According to WC, Pb5SSe4 (No. 139) (remark: doubtful: the gap is so narrow that the bands may be inverted) has a mean electron mass of 0.12 electron masses.